First-principles data

Ir5W (Cmmm, orthorhombic) | SevenNet-0 (machine-learned potential) | atomic volume: 14.8 Å³/atom
GeO4Zr (Cmmm, orthorhombic) | TASK | harmonic average of the effective mass of holes over crystal directions: 1.758 m₀
Hf3Zr3MnInBi (P3), 2 + 2 superlattice | MACE-MPA-0 (machine-learned potential) | atomic volume: 21.8 Å³/atom
As2Nb2SiSn (P-4m2, tetragonal), periodic 1/1 multilayer | PBEsol | near-Fermi-level density of states (DOS, window half-width ≈ 0.4 eV): 0.295 states/eV per atom
B2CrMn (P2/c, monoclinic), periodic 2/2 multilayer | HSE12 | near-Fermi-level density of states (DOS, window half-width ≈ 0.4 eV): 0.211 states/eV per atom | DOS spin polarization near EF: -12.92 % | largest atomic spin magnetic moment: 3.064 μ_B
CoNi3Se4 (P-43m) | PBEsol | near-Fermi-level density of states (DOS, window half-width ≈ 0.4 eV): 0.841 states/eV per atom | DOS spin polarization near EF: 8.93 % | largest atomic spin magnetic moment: 1.014 μ_B | E_MCA (positive: easy axis, negative: easy plane): 0.000 meV atom⁻¹ | magneto-crystalline anisotropy energy (MAE) per volume (positive values favour an easy axis): 0.000 MJ/m³ | atomic orbital magnetic moment (most magnetic element): 0.037 μ_B
Au4Ni (I4/mmm) | r²SCAN (remark: doubtful: the average over energy may be far from the value at the Fermi level itself, and can even change the other way) | near-Fermi-level density of states (DOS, window half-width ≈ 0.4 eV): 0.659 states/eV per atom
ordered IrSn0.5Ge0.5 (P-3m1, trigonal), periodic 4/4 multilayer | PET-OMat-S (machine-learned potential) | ΔEf: -0.21 eV per atom
Am2BrClO2 (P21/m, monoclinic), periodic 2/2 multilayer | TM (remark: doubtful) | near-Fermi-level density of states (DOS, window half-width ≈ 0.4 eV): 1.513 states/eV per atom | largest atomic spin magnetic moment: 5.922 μ_B
Co2IrPtZr8 (P422, tetragonal), periodic 1/1 multilayer | PET-OMat-S (machine-learned potential) | Hill-averaged shear modulus GH: 21.32 GPa | E_VRH: 60.46 GPa | polycrystalline Poisson's ratio ν (Hill average): 0.418 | aggregate compressional wave velocity VP: 4.160 km s⁻¹ | speed of sound (shear waves, polycrystal): 1.561 km s⁻¹ | Debye temperature derived from elastic moduli: 195.8 K
NbMoW6 (Pmmn), 2 + 2 superlattice | r²SCAN | avg. distance from Mo to its 8 NNs: 2.753 Å
Nb2Pd3Pt3 (Pmmn, orthorhombic), periodic 2/2 multilayer | MACE-MPA-0 (machine-learned potential) | atomic volume: 15.9 Å³/atom